Relaxed structures from a DFT study of O on C's site at the Si core of the basal 90° Shockley partial in SiC (P63mc)

They can include metastable forms and reference structures, such as a clean host or a free molecule. Learned potentials proposed many of the starting structures, and made any amorphous part.

The defect in the dipole's cell (C447OSi448), relaxed in r2SCAN:
896
Lattice="19.5304 -20.1947 -1.4829 17.7455 20.1947 1.5496 0 0 12.3107" pbc="T T T"
C 7.011 -2.977 -0.087
Si 5.333 -2.252 -0.105
C 19.096 -17.97 -0.033
Si 20.895 -17.346 -0.035
C 20.979 -15.451 -0.011
C 15.682 -15.425 -0.013
Si 17.457 -14.802 -0.009
Si 22.772 -14.828 -0.005
C 17.496 -12.908 0.012
C 22.812 -12.922 0.022
Si 15.734 -12.275 0.013
Si 21.04 -12.286 0.019
Si 26.388 -12.318 0.046
C 10.428 -10.414 0.022
C 15.736 -10.395 0.031
C 21.052 -10.39 0.038
Si 13.963 -9.778 0.031
Si 19.273 -9.758 0.039
Si 24.619 -9.752 0.049
C 8.649 -7.949 0.002
C 13.943 -7.899 0.049
Si 10.421 -7.355 0.035
C 31.815 -5.321 0.034
Si 6.935 -4.85 -0.035
Si 28.222 -4.639 0.045
C 33.732 -2.811 -0.002
C 28.251 -2.721 0.017
Si 31.961 -2.154 -0.011
C 26.399 -10.401 0.053
C 19.254 -7.861 0.057
C 24.618 -7.835 0.065
C 29.976 -7.836 0.056
Si 15.698 -7.257 0.057
Si 21.026 -7.228 0.064
Si 26.404 -7.191 0.071
C 10.414 -5.506 0.059
C 15.648 -5.373 0.081
C 20.975 -5.335 0.083
C 26.4 -5.272 0.096
Si 12.141 -4.818 0.081
Si 17.396 -4.725 0.085
Si 22.745 -4.687 0.093
C 12.086 -2.933 0.128
C 17.282 -2.833 0.106
C 22.633 -2.791 0.117
Si 15.485 -2.217 0.118
Si 20.804 -2.18 0.108
C 15.258 -0.333 0.145
C 20.588 -0.296 0.119
Si 18.777 0.328 0.118
Si 10.322 -2.407 0.153
Si 13.429 0.279 0.192
Si 26.415 -2.22 0.271
C 9.898 -0.573 0.449
O 26.7 -0.724 0.968
C 8.309 -0.558 1.098
C 29.559 -0.189 1.327
C 4.436 -2.873 1.446
Si 7.891 -2.39 1.439
C 2.927 -0.317 1.412
Si 4.756 0.293 1.364
Si 31.372 0.388 1.436
C 4.935 2.184 1.429
Si 6.775 2.767 1.436
Si 18.238 -17.332 1.508
C 23.653 -15.472 1.53
C 18.323 -15.441 1.527
Si 14.833 -14.771 1.53
Si 20.106 -14.812 1.531
C 14.857 -12.89 1.549
Si 13.089 -12.273 1.55
Si 7.768 -7.347 1.535
C 7.78 -5.492 1.518
C 31.006 -2.763 1.548
Si 2.712 -2.212 1.45
Si 34.666 -2.185 1.53
Si 29.218 -2.067 1.524
C 34.87 -0.291 1.494
Si 36.675 0.333 1.503
C 31.57 2.276 1.501
Si 33.348 2.88 1.513
Si 28.16 2.994 1.524
C 6.818 4.675 1.493
C 28.168 4.85 1.541
Si 29.94 5.443 1.541
Si 10.431 10.43 1.545
Si 15.776 10.408 1.549
C 15.8 12.31 1.531
C 21.1 12.287 1.531
Si 17.584 12.934 1.527
Si 22.872 12.89 1.532
Si 12.243 12.969 1.532
C 17.644 14.826 1.506
C 22.909 14.767 1.509
Si 14.099 15.484 1.507
Si 19.434 15.454 1.5
C 19.552 17.351 1.469
Si 17.808 17.997 1.472
C 20.149 -12.913 1.554
C 25.486 -12.948 1.577
Si 18.381 -12.282 1.555
Si 23.711 -12.297 1.567
C 13.087 -10.406 1.565
C 18.389 -10.392 1.574
C 23.724 -10.392 1.584
Si 11.313 -9.805 1.563
Si 16.614 -9.763 1.574
Si 21.941 -9.757 1.582
Si 27.292 -9.755 1.597
C 11.303 -7.943 1.574
C 16.591 -7.873 1.593
C 21.927 -7.855 1.6
C 27.3 -7.83 1.608
Si 13.055 -7.297 1.589
Si 18.355 -7.24 1.599
Si 23.705 -7.22 1.607
Si 29.087 -7.191 1.601
C 13.021 -5.423 1.616
C 18.3 -5.352 1.62
C 23.664 -5.328 1.625
C 29.108 -5.267 1.597
Si 9.544 -4.916 1.599
Si 14.755 -4.751 1.624
Si 20.059 -4.71 1.625
Si 30.931 -4.668 1.575
C 19.942 -2.817 1.642
Si 18.133 -2.2 1.645
Si 23.536 -2.151 1.636
C 23.368 -0.253 1.612
Si 21.483 0.35 1.628
C 10.509 2.084 1.645
C 15.939 2.203 1.641
C 21.253 2.237 1.625
C 26.431 2.272 1.608
Si 12.304 2.768 1.643
Si 17.702 2.84 1.628
Si 22.976 2.906 1.628
C 12.236 4.671 1.6
C 17.614 4.729 1.602
C 22.916 4.783 1.604
Si 8.625 5.284 1.559
Si 14.02 5.331 1.597
Si 19.377 5.37 1.596
Si 24.662 5.437 1.591
C 8.635 7.216 1.554
C 13.992 7.238 1.575
C 19.338 7.263 1.576
C 24.642 7.306 1.574
C 29.949 7.315 1.558
Si 12.204 7.861 1.568
Si 17.557 7.882 1.573
Si 22.867 7.901 1.574
Si 28.178 7.922 1.561
C 12.208 9.773 1.551
C 17.55 9.773 1.554
C 22.856 9.772 1.558
Si 21.088 10.401 1.552
Si 26.398 10.383 1.562
Si 25.444 -4.688 1.652
C 9.558 -3.086 1.663
C 14.654 -2.859 1.655
C 25.363 -2.811 1.702
Si 12.87 -2.26 1.676
C 17.927 -0.315 1.655
Si 16.111 0.31 1.673
C 12.579 -0.377 1.758
Si 10.706 0.186 1.888
Si 26.761 0.47 2.108
Si 7.491 0.207 2.745
C 5.617 -0.359 2.875
Si 28.894 0.567 2.909
C 19.097 -17.969 3.045
Si 20.896 -17.345 3.043
Si 6.935 -4.85 3.042
C 7.011 -2.977 2.991
Si 5.332 -2.252 2.973
C 32.222 -0.262 2.987
Si 2.068 0.322 2.96
Si 34.025 0.349 3.027
C 7.683 2.105 2.966
C 2.236 2.213 2.982
Si 4.051 2.826 2.976
Si 5.927 5.33 3.033
C 14.976 14.841 3.049
C 20.289 14.81 3.044
Si 22.07 15.425 3.039
Si 16.778 15.466 3.042
C 16.893 17.364 3.017
C 20.979 -15.451 3.067
C 15.687 -15.422 3.065
Si 17.46 -14.8 3.07
Si 22.773 -14.828 3.073
C 17.498 -12.906 3.091
C 22.812 -12.922 3.1
Si 15.736 -12.273 3.092
Si 21.039 -12.287 3.098
Si 26.387 -12.319 3.124
C 10.428 -10.414 3.098
C 15.736 -10.394 3.109
C 21.051 -10.392 3.117
C 26.399 -10.402 3.132
Si 13.963 -9.778 3.108
Si 19.273 -9.759 3.117
Si 24.619 -9.753 3.128
C 8.649 -7.948 3.079
C 13.943 -7.899 3.126
C 19.253 -7.861 3.135
C 24.616 -7.837 3.144
C 29.978 -7.838 3.139
Si 10.422 -7.355 3.112
Si 15.699 -7.257 3.135
Si 21.025 -7.229 3.141
C 10.414 -5.506 3.136
C 31.818 -5.322 3.114
Si 28.186 -4.591 3.128
C 33.737 -2.812 3.078
C 28.176 -2.618 3.102
Si 31.97 -2.151 3.068
C 34.197 2.24 3.051
C 29.027 2.417 3.056
Si 9.543 2.691 3.136
Si 30.775 2.958 3.054
C 9.526 4.624 3.116
C 14.935 4.71 3.142
C 20.274 4.742 3.138
C 25.551 4.809 3.118
C 30.815 4.826 3.076
Si 11.319 5.294 3.13
Si 16.708 5.355 3.136
Si 22.026 5.394 3.136
Si 27.3 5.46 3.088
C 11.31 7.217 3.108
C 16.67 7.253 3.114
C 21.992 7.277 3.115
C 27.293 7.323 3.097
Si 9.53 7.86 3.094
Si 14.884 7.872 3.11
Si 20.217 7.89 3.112
Si 25.52 7.916 3.107
C 9.538 9.782 3.085
C 14.882 9.772 3.092
C 20.206 9.773 3.094
C 25.512 9.776 3.102
Si 13.105 10.413 3.087
Si 18.437 10.407 3.089
Si 23.738 10.39 3.094
C 13.128 12.325 3.073
C 18.457 12.302 3.069
C 23.74 12.263 3.076
Si 14.92 12.944 3.067
Si 20.234 12.921 3.066
Si 26.403 -7.192 3.153
C 15.648 -5.374 3.158
C 20.975 -5.334 3.16
C 26.39 -5.276 3.177
Si 12.141 -4.818 3.159
Si 17.396 -4.726 3.162
Si 22.747 -4.688 3.164
C 12.086 -2.933 3.206
C 17.282 -2.833 3.182
C 22.645 -2.784 3.176
Si 10.322 -2.407 3.231
Si 15.486 -2.218 3.194
Si 20.813 -2.182 3.176
Si 26.226 -2.105 3.245
C 15.258 -0.333 3.22
C 20.622 -0.297 3.172
Si 18.792 0.327 3.18
Si 24.071 0.371 3.242
C 13.246 2.17 3.193
C 18.609 2.218 3.168
C 23.863 2.261 3.167
Si 15.019 2.818 3.175
Si 20.358 2.854 3.162
Si 25.572 2.939 3.156
Si 13.43 0.278 3.269
C 9.898 -0.573 3.527
C 25.828 -0.255 3.469
C 8.309 -0.558 4.176
C 29.653 -0.201 4.44
Si 4.756 0.293 4.442
C 4.436 -2.873 4.524
Si 7.891 -2.39 4.517
Si 2.711 -2.212 4.528
C 2.926 -0.317 4.49
Si 31.427 0.386 4.532
C 4.934 2.184 4.506
Si 6.775 2.767 4.514
C 19.553 17.351 4.547
Si 17.808 17.997 4.549
C 18.001 19.893 4.524
Si 18.24 -17.332 4.588
C 23.653 -15.472 4.608
C 18.325 -15.44 4.606
Si 14.83 -14.775 4.607
Si 20.107 -14.812 4.61
C 14.855 -12.892 4.627
C 20.149 -12.913 4.633
Si 13.09 -12.27 4.628
Si 18.381 -12.282 4.633
Si 23.71 -12.297 4.645
C 13.088 -10.404 4.644
Si 11.313 -9.805 4.64
Si 7.768 -7.347 4.612
C 7.78 -5.492 4.596
Si 30.928 -4.666 4.65
C 31.004 -2.765 4.62
Si 34.669 -2.185 4.609
Si 29.216 -2.059 4.6
C 34.872 -0.29 4.573
Si 36.676 0.334 4.581
C 31.588 2.277 4.586
Si 33.359 2.884 4.596
Si 28.17 3.025 4.61
C 6.817 4.675 4.571
C 28.177 4.872 4.621
Si 8.625 5.284 4.637
Si 29.947 5.454 4.619
C 8.635 7.215 4.632
C 24.643 7.298 4.644
C 29.952 7.322 4.637
Si 12.204 7.861 4.645
Si 17.557 7.882 4.65
Si 22.869 7.899 4.648
Si 28.178 7.922 4.638
C 12.208 9.773 4.629
C 17.55 9.773 4.631
C 22.857 9.771 4.635
Si 10.431 10.43 4.625
Si 15.776 10.408 4.627
Si 21.089 10.401 4.629
Si 26.398 10.384 4.639
C 15.8 12.31 4.609
C 21.1 12.287 4.609
Si 17.584 12.934 4.604
Si 22.872 12.891 4.61
Si 12.244 12.969 4.611
C 17.644 14.826 4.584
C 22.909 14.767 4.587
Si 14.101 15.484 4.586
Si 19.434 15.454 4.577
C 25.486 -12.948 4.655
C 18.388 -10.392 4.652
C 23.724 -10.391 4.662
Si 16.614 -9.763 4.653
Si 21.942 -9.755 4.66
Si 27.292 -9.754 4.676
C 11.303 -7.943 4.651
C 16.591 -7.873 4.671
C 21.929 -7.851 4.678
C 27.299 -7.828 4.688
Si 13.056 -7.297 4.667
Si 18.355 -7.24 4.677
Si 23.707 -7.212 4.684
Si 29.083 -7.179 4.675
C 13.022 -5.423 4.694
C 18.3 -5.352 4.697
C 23.666 -5.312 4.703
C 29.097 -5.245 4.667
Si 9.544 -4.916 4.677
Si 14.756 -4.751 4.702
Si 20.06 -4.709 4.701
Si 25.447 -4.657 4.725
C 9.558 -3.086 4.741
C 14.655 -2.858 4.732
C 19.946 -2.815 4.714
Si 18.135 -2.199 4.719
Si 23.494 -2.156 4.737
C 17.934 -0.313 4.723
Si 16.113 0.31 4.745
Si 21.425 0.341 4.734
C 10.509 2.084 4.723
C 15.939 2.203 4.717
C 21.247 2.233 4.705
C 26.436 2.379 4.707
Si 12.304 2.768 4.72
Si 17.701 2.839 4.703
Si 22.984 2.88 4.702
C 12.236 4.671 4.678
C 17.613 4.728 4.678
C 22.918 4.765 4.673
Si 14.02 5.33 4.675
Si 19.376 5.369 4.672
Si 24.664 5.424 4.658
C 13.992 7.238 4.652
C 19.337 7.262 4.652
C 25.352 -2.764 4.777
Si 12.87 -2.26 4.754
C 12.579 -0.377 4.835
C 23.219 -0.277 4.763
Si 10.706 0.185 4.966
Si 26.628 0.534 5.002
Si 7.491 0.207 5.823
Si 28.835 0.546 5.92
C 5.618 -0.359 5.952
Si 2.067 0.322 6.038
C 7.683 2.105 6.043
C 19.097 -17.969 6.125
Si 20.896 -17.345 6.122
C 20.979 -15.451 6.145
C 15.684 -15.424 6.143
Si 17.458 -14.801 6.148
Si 6.935 -4.85 6.12
C 7.011 -2.977 6.069
Si 5.332 -2.252 6.05
Si 31.97 -2.153 6.145
C 32.243 -0.265 6.081
Si 34.035 0.349 6.113
C 2.235 2.214 6.06
C 34.202 2.24 6.133
C 29.007 2.396 6.13
Si 4.051 2.826 6.054
Si 30.765 2.945 6.131
Si 5.927 5.331 6.111
C 18.457 12.302 6.146
Si 14.921 12.944 6.145
Si 20.234 12.922 6.144
C 14.978 14.84 6.127
C 20.289 14.81 6.121
Si 22.07 15.425 6.117
Si 16.779 15.466 6.12
C 16.895 17.364 6.095
Si 22.772 -14.828 6.152
C 17.497 -12.907 6.168
C 22.812 -12.922 6.178
Si 15.734 -12.275 6.17
Si 21.039 -12.286 6.176
Si 26.387 -12.317 6.202
C 10.428 -10.412 6.176
C 15.736 -10.395 6.187
C 21.052 -10.39 6.195
C 26.398 -10.399 6.21
Si 13.963 -9.777 6.187
Si 19.272 -9.759 6.195
Si 24.619 -9.749 6.206
C 8.648 -7.949 6.157
C 13.943 -7.898 6.204
C 19.252 -7.862 6.214
C 24.617 -7.831 6.221
C 29.975 -7.831 6.213
Si 10.421 -7.355 6.19
Si 15.699 -7.257 6.213
Si 21.024 -7.229 6.219
Si 26.401 -7.182 6.23
C 10.414 -5.506 6.214
C 15.649 -5.373 6.236
C 20.972 -5.336 6.238
C 31.815 -5.322 6.19
Si 12.141 -4.818 6.236
Si 17.398 -4.725 6.24
Si 22.741 -4.691 6.247
Si 28.182 -4.581 6.203
C 33.737 -2.814 6.154
C 28.171 -2.605 6.175
C 18.601 2.218 6.246
C 23.861 2.265 6.247
Si 9.544 2.691 6.214
Si 20.351 2.857 6.237
Si 25.565 2.974 6.237
C 9.526 4.624 6.194
C 14.934 4.71 6.219
C 20.272 4.743 6.213
C 25.542 4.835 6.202
C 30.809 4.818 6.153
Si 11.319 5.294 6.207
Si 16.708 5.355 6.213
Si 22.026 5.389 6.207
Si 27.297 5.47 6.166
C 11.31 7.217 6.186
C 16.67 7.253 6.191
C 21.993 7.274 6.189
C 27.292 7.33 6.175
Si 9.53 7.86 6.172
Si 14.884 7.872 6.188
Si 20.217 7.888 6.187
Si 25.518 7.916 6.181
C 9.537 9.782 6.163
C 14.882 9.772 6.169
C 20.207 9.772 6.171
C 25.51 9.777 6.177
Si 13.105 10.413 6.165
Si 18.437 10.407 6.166
Si 23.738 10.391 6.171
C 13.129 12.325 6.151
C 23.74 12.264 6.153
C 26.387 -5.262 6.252
C 12.086 -2.933 6.283
C 17.285 -2.832 6.259
C 22.624 -2.797 6.271
Si 10.322 -2.407 6.308
Si 15.487 -2.217 6.271
Si 20.797 -2.183 6.261
Si 26.223 -2.076 6.312
C 15.26 -0.332 6.295
C 20.57 -0.3 6.265
Si 13.43 0.279 6.345
Si 18.769 0.326 6.265
Si 24.038 0.373 6.323
C 13.245 2.17 6.27
Si 15.019 2.818 6.252
C 25.828 -0.22 6.479
C 9.898 -0.573 6.604
C 8.309 -0.558 7.253
C 29.614 -0.197 7.491
Si 4.756 0.293 7.52
C 4.436 -2.873 7.601
Si 7.891 -2.39 7.594
Si 2.711 -2.212 7.606
C 2.927 -0.317 7.568
Si 31.401 0.385 7.601
C 4.934 2.184 7.584
Si 6.775 2.767 7.592
C 6.817 4.675 7.648
C 19.553 17.352 7.625
Si 17.809 17.997 7.628
C 17.999 19.893 7.603
Si 18.236 -17.334 7.666
C 23.653 -15.472 7.686
C 18.322 -15.442 7.684
Si 14.826 -14.778 7.685
Si 20.105 -14.812 7.688
C 14.854 -12.895 7.704
C 20.148 -12.913 7.711
C 25.486 -12.947 7.733
Si 13.089 -12.271 7.706
Si 18.38 -12.282 7.711
Si 23.711 -12.296 7.723
C 13.087 -10.404 7.721
C 18.388 -10.393 7.73
C 23.725 -10.389 7.74
Si 11.313 -9.804 7.718
Si 16.613 -9.764 7.731
Si 21.942 -9.753 7.738
C 11.303 -7.943 7.729
C 16.591 -7.873 7.749
Si 7.767 -7.347 7.69
Si 13.056 -7.296 7.745
C 7.78 -5.492 7.673
C 29.095 -5.241 7.741
Si 30.926 -4.664 7.725
C 30.999 -2.763 7.695
Si 34.667 -2.186 7.687
Si 29.209 -2.054 7.673
C 34.87 -0.291 7.66
Si 36.676 0.334 7.663
C 31.58 2.274 7.663
Si 33.353 2.882 7.673
Si 28.157 3.024 7.683
C 22.913 4.772 7.748
C 28.173 4.872 7.695
Si 8.625 5.284 7.715
Si 19.375 5.371 7.749
Si 24.654 5.445 7.735
Si 29.943 5.453 7.695
C 8.634 7.216 7.71
C 13.991 7.238 7.73
C 19.337 7.263 7.729
C 24.638 7.312 7.723
C 29.952 7.322 7.713
Si 12.204 7.861 7.723
Si 17.557 7.882 7.727
Si 22.865 7.905 7.724
Si 28.178 7.925 7.715
C 12.207 9.775 7.706
C 17.55 9.773 7.709
C 22.855 9.775 7.711
Si 10.43 10.433 7.701
Si 15.776 10.408 7.705
Si 21.087 10.403 7.706
Si 26.397 10.383 7.716
C 15.801 12.31 7.686
C 21.099 12.288 7.687
Si 17.584 12.934 7.682
Si 22.871 12.891 7.687
Si 12.244 12.97 7.688
C 17.645 14.826 7.662
C 22.909 14.767 7.664
Si 14.101 15.483 7.663
Si 19.435 15.454 7.655
Si 27.291 -9.75 7.753
C 21.93 -7.848 7.756
C 27.297 -7.82 7.765
Si 18.355 -7.24 7.755
Si 23.709 -7.207 7.763
Si 29.082 -7.176 7.751
C 13.022 -5.423 7.771
C 18.3 -5.352 7.776
C 23.669 -5.307 7.784
Si 9.544 -4.916 7.754
Si 14.756 -4.75 7.779
Si 20.06 -4.709 7.781
Si 25.449 -4.641 7.8
C 9.559 -3.086 7.819
C 14.656 -2.857 7.809
C 19.943 -2.816 7.801
Si 12.871 -2.259 7.831
Si 18.131 -2.198 7.801
Si 23.487 -2.15 7.817
C 17.917 -0.313 7.807
C 23.189 -0.275 7.831
Si 16.106 0.31 7.826
Si 21.399 0.344 7.808
C 10.51 2.084 7.801
C 15.936 2.203 7.795
C 21.238 2.237 7.78
C 26.418 2.401 7.781
Si 12.304 2.768 7.798
Si 17.697 2.84 7.781
Si 22.974 2.888 7.775
C 12.236 4.671 7.755
C 17.612 4.729 7.755
Si 14.02 5.331 7.753
C 25.352 -2.743 7.853
C 12.581 -0.377 7.912
Si 10.707 0.186 8.043
Si 26.598 0.557 8.047
Si 7.491 0.207 8.901
C 5.618 -0.359 9.03
Si 28.793 0.542 8.978
C 7.011 -2.977 9.146
Si 5.333 -2.252 9.128
Si 2.068 0.322 9.116
C 7.683 2.105 9.121
C 2.236 2.213 9.138
Si 4.052 2.826 9.132
C 19.096 -17.97 9.201
Si 20.895 -17.346 9.199
C 20.979 -15.451 9.223
C 15.679 -15.428 9.221
Si 17.455 -14.803 9.226
Si 22.772 -14.828 9.229
C 17.495 -12.909 9.246
Si 15.732 -12.277 9.247
C 8.648 -7.949 9.235
Si 6.935 -4.85 9.198
C 33.733 -2.811 9.231
C 28.17 -2.607 9.25
Si 31.963 -2.154 9.221
C 32.206 -0.264 9.163
Si 34.016 0.348 9.194
C 34.194 2.238 9.211
C 28.993 2.39 9.2
Si 30.752 2.94 9.205
C 30.804 4.815 9.229
Si 5.927 5.331 9.189
Si 27.293 5.473 9.242
Si 9.529 7.861 9.249
C 9.536 9.783 9.239
C 14.883 9.771 9.247
C 20.206 9.774 9.249
Si 13.106 10.413 9.242
Si 18.437 10.407 9.244
Si 23.737 10.391 9.249
C 13.129 12.325 9.228
C 18.457 12.303 9.224
C 23.739 12.264 9.231
Si 14.921 12.944 9.222
Si 20.234 12.922 9.222
C 14.977 14.84 9.204
C 20.289 14.811 9.199
Si 22.07 15.425 9.195
Si 16.779 15.466 9.197
C 16.894 17.364 9.173
C 22.812 -12.922 9.255
Si 21.04 -12.285 9.254
Si 26.387 -12.318 9.279
C 10.428 -10.413 9.254
C 15.735 -10.396 9.265
C 21.053 -10.389 9.273
C 26.398 -10.4 9.287
Si 13.962 -9.778 9.265
Si 19.273 -9.757 9.273
Si 24.62 -9.747 9.283
C 13.943 -7.899 9.282
C 19.255 -7.86 9.291
C 24.618 -7.828 9.299
C 29.978 -7.838 9.285
Si 10.421 -7.355 9.268
Si 15.698 -7.257 9.291
Si 21.027 -7.225 9.297
Si 26.4 -7.176 9.309
C 10.414 -5.506 9.292
C 15.648 -5.373 9.314
C 20.977 -5.332 9.318
C 31.816 -5.322 9.264
C 26.385 -5.246 9.332
Si 12.141 -4.818 9.314
Si 17.396 -4.724 9.318
Si 22.748 -4.681 9.329
Si 28.183 -4.582 9.279
C 17.282 -2.832 9.339
Si 20.8 -2.178 9.344
C 20.559 -0.296 9.345
Si 18.762 0.327 9.344
C 13.245 2.17 9.349
C 18.598 2.22 9.323
C 23.845 2.278 9.318
Si 9.544 2.691 9.292
Si 15.019 2.818 9.331
Si 20.346 2.86 9.314
Si 25.544 3.001 9.301
C 9.526 4.624 9.271
C 14.935 4.71 9.297
C 20.27 4.747 9.291
C 25.532 4.856 9.273
Si 11.319 5.294 9.285
Si 16.708 5.355 9.291
Si 22.023 5.4 9.281
C 11.31 7.217 9.264
C 16.671 7.254 9.27
C 21.992 7.282 9.265
C 27.292 7.333 9.252
Si 14.884 7.872 9.266
Si 20.216 7.891 9.265
Si 25.517 7.918 9.261
C 25.51 9.778 9.256
C 12.086 -2.933 9.361
C 22.64 -2.786 9.362
Si 10.322 -2.407 9.386
Si 15.486 -2.217 9.351
Si 26.23 -2.048 9.393
C 15.258 -0.332 9.377
Si 13.43 0.279 9.425
Si 24 0.381 9.37
C 25.783 -0.204 9.513
C 9.898 -0.573 9.682
C 8.309 -0.558 10.331
C 2.928 -0.317 10.645
C 29.532 -0.2 10.581
Si 4.757 0.293 10.597
Si 18.235 -17.334 10.742
C 4.436 -2.873 10.679
Si 7.891 -2.39 10.672
Si 2.712 -2.212 10.683
Si 29.207 -2.078 10.75
C 34.867 -0.292 10.732
Si 36.674 0.333 10.738
Si 31.358 0.384 10.686
C 4.935 2.184 10.662
C 31.566 2.27 10.738
Si 6.775 2.767 10.669
Si 28.142 3.022 10.749
C 6.818 4.675 10.726
C 17.644 14.826 10.74
C 22.909 14.767 10.742
Si 14.1 15.484 10.739
Si 19.434 15.454 10.733
C 19.553 17.351 10.703
Si 17.808 17.997 10.706
C 18.001 19.892 10.682
C 23.653 -15.472 10.763
C 18.322 -15.442 10.761
Si 14.822 -14.781 10.763
Si 20.105 -14.813 10.765
C 14.851 -12.897 10.783
C 20.148 -12.913 10.787
C 25.486 -12.948 10.81
Si 13.087 -12.273 10.783
Si 18.38 -12.282 10.788
Si 23.711 -12.296 10.8
C 13.087 -10.406 10.8
C 18.388 -10.393 10.807
C 23.725 -10.39 10.816
Si 11.313 -9.805 10.796
Si 16.614 -9.763 10.807
Si 21.944 -9.751 10.816
Si 27.292 -9.754 10.829
C 11.303 -7.943 10.807
C 16.591 -7.873 10.826
C 21.935 -7.843 10.833
C 27.299 -7.827 10.838
Si 7.768 -7.348 10.768
Si 13.055 -7.297 10.823
Si 18.355 -7.24 10.832
Si 23.716 -7.201 10.841
Si 29.087 -7.19 10.821
C 7.781 -5.492 10.751
C 13.022 -5.423 10.849
C 29.106 -5.269 10.806
Si 9.544 -4.916 10.832
Si 30.929 -4.67 10.8
C 30.999 -2.765 10.769
Si 34.665 -2.186 10.764
C 26.395 2.446 10.831
Si 22.96 2.92 10.842
Si 33.344 2.878 10.75
C 12.236 4.671 10.833
C 17.613 4.729 10.835
C 22.909 4.792 10.821
C 28.17 4.872 10.771
Si 8.625 5.285 10.792
Si 14.02 5.331 10.831
Si 19.377 5.371 10.828
Si 24.66 5.44 10.822
Si 29.94 5.45 10.771
C 8.634 7.216 10.787
C 13.992 7.238 10.808
C 19.338 7.264 10.808
C 24.642 7.309 10.807
C 29.951 7.32 10.791
Si 12.204 7.861 10.801
Si 17.557 7.882 10.805
Si 22.867 7.902 10.805
Si 28.178 7.924 10.793
C 12.208 9.773 10.784
C 17.55 9.774 10.787
C 22.856 9.773 10.79
Si 10.432 10.43 10.776
Si 15.776 10.408 10.783
Si 21.088 10.402 10.784
Si 26.397 10.383 10.795
C 15.8 12.31 10.764
C 21.099 12.288 10.764
Si 17.584 12.934 10.76
Si 22.872 12.891 10.765
Si 12.244 12.969 10.764
C 18.3 -5.351 10.853
C 23.683 -5.291 10.863
Si 14.755 -4.751 10.857
Si 20.06 -4.708 10.859
Si 25.467 -4.623 10.894
C 9.559 -3.086 10.896
C 14.655 -2.858 10.888
C 19.941 -2.815 10.88
Si 12.87 -2.259 10.909
Si 18.131 -2.197 10.88
Si 23.502 -2.121 10.912
C 17.924 -0.312 10.892
C 23.171 -0.255 10.893
Si 16.109 0.311 10.907
Si 21.398 0.351 10.882
C 10.51 2.084 10.878
C 15.937 2.203 10.875
C 21.235 2.243 10.854
Si 12.304 2.768 10.876
Si 17.699 2.84 10.861
C 25.41 -2.669 10.986
C 12.579 -0.377 10.991
Si 10.706 0.186 11.121
Si 26.341 0.609 11.153
Si 7.491 0.207 11.978
C 5.618 -0.359 12.108
Si 28.695 0.538 12.062
C 32.209 -0.265 12.227
Si 2.068 0.322 12.193
C 7.683 2.105 12.199
C 2.236 2.213 12.215
Si 4.051 2.826 12.209
Si 34.016 0.348 12.264
Si 24.111 0.511 12.313
C 34.193 2.237 12.285
C 28.974 2.378 12.267
Si 30.74 2.932 12.279
C 9.526 4.624 12.349
C 30.798 4.808 12.306
Si 5.927 5.331 12.266
Si 27.299 5.468 12.323
C 11.31 7.217 12.341
C 16.671 7.254 12.347
C 21.993 7.279 12.348
C 27.295 7.329 12.331
Si 9.53 7.861 12.327
Si 14.884 7.872 12.344
Si 20.217 7.89 12.345
Si 25.52 7.917 12.342
C 9.538 9.783 12.317
C 14.882 9.772 12.325
C 20.206 9.773 12.327
C 25.511 9.777 12.335
Si 13.105 10.413 12.32
Si 18.437 10.407 12.322
Si 23.738 10.39 12.327
C 13.128 12.325 12.306
C 18.457 12.302 12.302
C 23.74 12.263 12.309
Si 14.92 12.944 12.3
Si 20.234 12.922 12.299
C 14.976 14.841 12.282
C 20.289 14.81 12.277
Si 22.07 15.425 12.272
Si 16.778 15.467 12.275
C 16.892 17.364 12.25
C 13.246 2.17 12.427
C 18.605 2.219 12.404
C 23.822 2.357 12.387
Si 9.544 2.691 12.369
Si 15.019 2.818 12.409
Si 20.355 2.86 12.394
Si 25.557 2.979 12.39
C 14.935 4.71 12.375
C 20.274 4.746 12.372
C 25.547 4.84 12.372
Si 11.319 5.294 12.363
Si 16.709 5.355 12.369
Si 22.026 5.396 12.367
C 18.001 19.892 13.757
